Calculated properties

V3CP (Cmcm) / r²SCAN / ρ 5.81 g cm⁻³ / formation energy with respect to competing phases 4 meV/atom / cohesive energy of the solid 5.78 eV/atom / density of states at the Fermi level 0.69 per eV per atom
Mn3O10TeZn (P42nm) / r2SCAN+U / ρ 5.76 g cm⁻³
PtAlO2 (R-3m) / DFT-LDA / ρ 10.50 g cm⁻³ / formation energy with respect to competing phases 17 meV/atom / density of states at the Fermi level 0.14 per eV per atom
AcBrS (Pnma) / r2SCAN+rVV10 / ρ 6.58 g cm⁻³ / formation energy with respect to competing phases -29 meV/atom / cohesive energy of the solid 5.32 eV/atom
Ni5O7Si (C2/m) / r2SCAN+U / ρ 5.86 g cm⁻³ / formation energy with respect to competing phases 37 meV/atom
F3O3SeTa (P3) / vdW-DF-cx / ρ 5.17 g cm⁻³
CsFO3Te (P21/c) / r2SCAN+rVV10 / ρ 4.57 g cm⁻³ / formation energy with respect to competing phases 8 meV/atom / cohesive energy of the solid 3.82 eV/atom
Ba5O28Ru9 (P1) / r²SCAN / ρ 5.21 g cm⁻³ / formation energy with respect to competing phases 12 meV/atom / cohesive energy of the solid 5.16 eV/atom
B1 hafnium(IV) carbide / r²SCAN / ρ 12.66 g cm⁻³ / cohesive energy of the solid 8.07 eV/atom / density of states at the Fermi level 0.115 per eV per atom; vs lab value: density = 12.3 g/cm³ (cubic, 293 K), cohesive energy = 8.225 eV per atom (NaCl type)
BaRe6Sb4Ta16 (P4/mmm) / r2SCAN+rVV10 / ρ 14.65 g cm⁻³ / formation energy with respect to competing phases 94 meV/atom / cohesive energy of the solid 7.54 eV/atom / density of states at the Fermi level 0.40 per eV per atom
orthorhombic antiperovskite Ba3GeO / r2SCAN+rVV10 / ρ 5.46 g cm⁻³ / formation energy with respect to competing phases -34 meV/atom / cohesive energy of the solid 4.28 eV/atom
Gd2LuNO5Ti (Cmc21) / r²SCAN / ρ 7.67 g cm⁻³ / cohesive energy of the solid 6.95 eV/atom
F2IPr (R-3m) / r2SCAN+rVV10 / ρ 5.91 g cm⁻³ / formation energy with respect to competing phases -15 meV/atom
Ag5Ga3Te8 (P-4) / r²SCAN / ρ 5.97 g cm⁻³ / formation energy with respect to competing phases 38 meV/atom / cohesive energy of the solid 2.80 eV/atom / density of states at the Fermi level 0.45 per eV per atom
As4GaSc3 (P-43m) / r²SCAN / ρ 3.87 g cm⁻³ / formation energy with respect to competing phases 451 meV/atom / cohesive energy of the solid 4.16 eV/atom
NiPt3Si4 (Pm) / GGA-PBEsol / ρ 11.10 g cm⁻³ / formation energy with respect to competing phases 1 meV/atom / density of states at the Fermi level 0.26 per eV per atom
Sb3Sc6Te6Tl2 (R-3) / r²SCAN / ρ 5.74 g cm⁻³ / formation energy with respect to competing phases 24 meV/atom / cohesive energy of the solid 4.04 eV/atom / density of states at the Fermi level 0.17 per eV per atom
FeMg3O4 (I4/mmm) / r2SCAN+U / ρ 4.18 g cm⁻³ / formation energy with respect to competing phases 14 meV/atom
Au2BeMg3Pt3 (P-62m) / r²SCAN / ρ 12.76 g cm⁻³ / cohesive energy of the solid 4.37 eV/atom / density of states at the Fermi level 0.256 per eV per atom
barium diselenide (BaSe2) (Pa-3) / r2SCAN+rVV10 / ρ 4.41 g cm⁻³ / formation energy with respect to competing phases 152 meV/atom / cohesive energy of the solid 4.02 eV/atom; vs lab value: BaSe2 (ThC2 type, C2/c): density = 4.94 g/cm³ (X-ray diffraction)
BiThZr (C2/m) / r2SCAN+rVV10 / ρ 10.24 g cm⁻³ / formation energy with respect to competing phases 117 meV/atom / cohesive energy of the solid 5.38 eV/atom / density of states at the Fermi level 0.76 per eV per atom
Hf2Os4SiSn (P4/mmm) / r²SCAN / ρ 16.63 g cm⁻³ / cohesive energy of the solid 7.04 eV/atom
AgHf3Te6 (P-31m) / r2SCAN+rVV10 / ρ 8.07 g cm⁻³ / cohesive energy of the solid 4.64 eV/atom / density of states at the Fermi level 0.338 per eV per atom
AsOSSbSe (P21) / r2SCAN+D4 / ρ 4.41 g cm⁻³